## amorphous In-Zn-O with In:Zn = 2:1, O atom (neighbours Zn at 2.05 Å (which has 5 O), In at 2.13 Å (6 O), In at 2.15 Å (6 O), In at 2.17 Å (6 O)), defect-free, quenched sample 3
LAK ΔSCF on r2SCAN geometries results
remark: not checked against measurements; a learned potential made the glass
O 1s core-level shift (CLS) from the mean O binding energy in the pristine film: -0.04 eV

## zinc blende SiGe, oxygen–fluorine complex (O_i–F_i), an ordered alloy, charge 0, spin 1/2, about Cs symmetry, nucleus: Si with 1 O at 1.62 Å, 1 F at 1.69 Å and 2 Ge at 2.37 Å, 2.85 Å from the atom with the most spin
hybrid DFT (HSE06) results
remark: this charge is never the stable one; sensitive to the k-mesh
N↑ − N↓ in the atom's Voronoi cell: 0.085 electrons
spin-up minus spin-down s occupation in the atom's PAW sphere: -0.001 electrons
Np↑ − Np↓ in the atom's PAW sphere: 0.012 electrons
d-orbital spin population in the atom's PAW sphere: 0.011 electrons

## a C dangling bond (backed by three Si) with added S near the interface of SiO2 on the polar faces of 4H-SiC, 0.9 Å into the 4H-SiC from interface 2, the C face, (000-1), of 4H-SiC against SiO2
DFT (r2SCAN) results
remark: one site in one model; the site was built around H, so may be tight; a lower structure may be missing; not checked against measurements
detachment energy of sulfur as a free atom, with the charge state staying at -1: 2.25 eV
Eb vs. free S atom (EF = Ec of 4H-SiC, > 0 if bound): 2.25 eV

## otherwise H-covered Si(110), band of the Ge-Si stretch of SiH2 bonded to Cl and Ge (one mode per cell) at the reacting site before the step SiH2Cl* → SiH* + HCl(g) (at two bonded surface atoms (Ge-SiH2Cl and Ge-H)), 1.3 nm² cell
r2SCAN+rVV10 results
bond length averaged over the stretching bonds: 2.390 Å
axial component of the bond's Cartesian interatomic force constant: 8.1 eV/Å²

## clean m-HfO2(-111), F atom (in F5W; bonded to W; 1.9 Å above the adsorbate-free surface's top heavy atom; one of 2 alike) of the adsorbed product of the step WF6 → WF5* + F*, coverage 0.76 per nm²
PBEsol ΔSCF on r2SCAN+rVV10 geometries results
remark: not checked against measurements; the product may have lower forms; less sure, as electrons probably drifted into a level that the hole pulls down
F 1s core-level shift (CLS) from the line of F bound to W in gas-phase WF6: -2.80 eV

## Si2H6* dissociation to 2 SiH3* on NbSi2(10-12) (Si-terminated) with a preadsorbed N(CH3)2 coverage of 3.9 nm⁻², 1.53 nm² cell
optB88-vdW//rev-vdW-DF2 results
remark: the same calculation in rev-vdW-DF2 missed its lab check on clean surfaces' barriers; the layer rearranges into a higher form than its reference, and a lower one may exist; an adsorbed state may be short-lived; an earlier saddle may be higher
activation barrier relative to the adsorbed reactant: 0.33 eV

## Y-doped antipolar orthorhombic Pbca HfO2 with 6.25% Y on the cation sites and 1.56% charge-compensating O vacancies on the O sites, clamped to the polar phase's (111) plane at 0% biaxial strain, in its own lowest orientation, one quasi-random Hf30Y2O63 cell
DFT (r2SCAN) results
remark: not checked against measurements
computed VBM–CBM gap (counting any defect levels): 4.47 eV

## the reaction Si3H8* → SiH3SiH2SiH2* + H* on Si-terminated tetragonal WSi2(112) precovered with 9.6 CO per nm², 1.24 nm² cell
optB88-vdW//rev-vdW-DF2 results
remark: the same calculation in rev-vdW-DF2 missed its lab check on clean surfaces' barriers; the layer has a lower arrangement that the search missed; the surface itself rearranges; counts from the reactant's rearranged layer; the top may be too high, as its layer is in a higher form than the reactant's; the search may have missed a lower arrangement of the layer; may include a further rebuilding of the surface; the layer is metastable; only an estimate, as no saddle converged; it binds differently on the clean surface; the top lies below the separated reactants or products
transition-state energy relative to that on the clean surface, both referenced to the gas phase: 1.04 eV

## monoclinic Al7BN8 (space group No. 8), interstitial silver atom (Ag_i), an ordered alloy
G₀W₀@r2SCAN + r2SCAN relaxation energies results
remark: a lower state may be missing; less sure for a partly filled d or f shell; the host's gap may be too narrow; not converged with the cell's size; not checked against measurements
ε(+1/+2) − Ev: 0.27 eV
ε(0/+1) − Ev: 3.87 eV
ε(-1/0) − Ev: 4.38 eV

## insertion reaction SiCl4 + GeH2 → GeH2ClSiCl3 in the gas phase
CCSD(T)//ωB97X-D3(BJ) results
enthalpy of reaction at 298 K: -152.0 kJ mol⁻¹

## ScAl7N8 (space group Cm), Ir on Al's site, an ordered alloy, on the 2a site with 4 N neighbours at a mean 1.91 Å
hybrid DFT (HSE06) results
PL band width W(300 K) for electron capture by the +1 state: 0.60 eV

## amorphous InGaZnO4, reaction In-O + H2 → In-H + H-O of one molecule with one In-O bond, at one 2.2 Å bond picked for a low transition state, with the attacked In bonded to 5 O, and the leaving O to 2 Zn and 2 In at angles of 103°, 104° and 105° to the bond, at the transition state
r2SCAN+rVV10 results
remark: a learned potential made the glass; other bonds change too; reducing the cations instead may be far more favourable
d(In–O) between the attacked and leaving atoms: 3.81 Å
In(attacked)–H(attacking, from the molecule) distance: 2.03 Å
r(attacking H···transferred H): 0.80 Å
O(leaving)–H(transferred) distance: 1.62 Å

## C-type yttrium sesquioxide, oxygen–germanium complex (O_i–Ge_Y), charge +2, spin 1/2, on the Y site with 6 O at a mean 2.28 Å, about C1 symmetry, nucleus: Y with 6 O at 2.21 to 2.41 Å, 2.33 Å from the atom with the most spin
hybrid DFT (HSE06) results
remark: the isotropic part lacks core polarization
yttrium-89 principal hyperfine coupling closest to zero: 5.05 MHz
intermediate-magnitude principal value of the ⁸⁹Y hyperfine tensor: 5.32 MHz
⁸⁹Y principal hyperfine coupling constant (largest in magnitude): 5.71 MHz

## loss of one H atom from adsorbed CH3OH to the Mo(321) surface, leaving CH2OH* and H*, at a N(CH3)2 precoverage of 3.6 per nm², 1.11 nm² cell
RPBE//rev-vdW-DF2 results
reverse reaction barrier with respect to separately adsorbed products: 0.94 eV
saddle-point energy with respect to the gaseous reactant: 1.63 eV
transition-state energy relative to that on the clean surface, both referenced to the gas phase: 1.25 eV

## bare GaN(10-10), O atom (in HO2; bonded to O, and to Ga of the surface) of reacted H2O2 (split into HO2 (on Ga) and H (on N)), coverage 1.01 per nm²
r2SCAN on r2SCAN+rVV10 geometries results
remark: other products may be lower
O Bader charge (ground state): -0.57 e

## Cu (space group Fm-3m), randomly placed F atoms on Cu sites, 5.8 per 100 lattice sites
DFT (PBEsol) results
remark: many defects may have changed form on relaxing
mass per unit volume: 8.87 g/cm³
(V − V_perfect)/V_perfect at equal number of lattice sites (uncertainty ≥ 0.5 pp): 0.9 %